r2SCANh run on tricalcium aluminate in P2_1 finished: calculated band gap = 5.66 eV
hybrid DFT (HSE06) run on VSiO4 in I4_1/amd finished: calculated band gap = 2.74 eV
DFT (r2SCAN) run on YNiIr2Si2 in Imma finished: calculated band gap = 0.00 eV
hybrid DFT (HSE06) run on CsNdCdTe3 in Cmcm (remark: 4f levels left out) finished: calculated band gap = 2.14 eV
hybrid DFT (HSE06) run on V2SiO5 in I4_1/amd finished: calculated band gap = 2.99 eV
hybrid DFT (HSE06) run on moissanite-6H (silicon carbide) finished: calculated band gap = 2.91 eV; vs experimental value: band gap = 2.86 eV (α (mainly 6H), 298 K)
hybrid DFT (HSE06) run on Cu2HgSiSeS3 in Pmn21 finished: calculated band gap = 1.50 eV
hybrid DFT (HSE06) run on GdV2O4 in Pnma finished: calculated band gap = 1.62 eV